{"compound": "GaP", "space_group": "P63/mmc", "method": "MACE-MPA-0 (machine-learned potential)", "bulk modulus K [GPa]": 93, "lab value": "GaP (zincblende, F-43m): bulk modulus = 88.7 GPa"}
{"compound": "hafnium orthosilicate", "space_group": "#141", "system": "shear strain of +3.38% between the [100] and [001] directions", "method": "optB88-vdW", "strain energy [meV atom⁻¹]": 4.412, "shear component of the stress tensor [GPa]": 3.879}